Computed values

- P63/mmc Tc(0001) on R-3c LaAlO3(0001): r2SCAN+rVV10 with HSE06 band edges (remark: this method failed a lab check: a barrier's change between two metals on one substrate) electron barrier 1.46 eV, hole barrier 3.78 eV
- NiSi(001)/Ba₃P₄(010), fit 2: r2SCAN+rVV10 shortest distance across 2.29 Å, interface dipole 1.91 eV
- MgO(100)/BaCu₂O₂(101): r2SCAN+rVV10 work of separation 0.629 J/m², shortest distance across 2.06 Å, interface dipole 1.37 eV
- AlInP₂(100) [zincblende (110)] covered by BaZrO₃(110), fit 2: r2SCAN+rVV10 with HSE06 band edges valence offset (film less substrate) -2.89 eV, conduction offset (film less substrate) -0.395 eV
- Sr₃Ti₂O₇(001) covered by As₂Te₃(100): r2SCAN+rVV10 with HSE06 band edges valence offset (film less substrate) 0.505 eV, conduction offset (film less substrate) -2.28 eV
- Gd contact on ZnTe(001): r2SCAN meta-GGA interface energy -2.41 J/m²
- Sr₂SnS₄(100)/Ba₃SiO₅(112): r2SCAN+rVV10 work of separation 1.10 J/m², shortest distance across 2.38 Å, interface dipole 1.25 eV
- R-3c Zr3O(0001) on Fm-3m Cu(111), fit 3: r2SCAN+rVV10 work of separation 3.95 J/m², shortest distance across 2.58 Å, contact potential -0.473 eV